Calculations on wurtzite CdS (uniaxial ε_[1-100] = +1.5%, ε⊥ = 0) with SCAN0 yield a calculated smallest direct gap of 2.962 eV. Measurements on unstrained CdS (P63mc) find a band gap of 2.42 eV (bulk).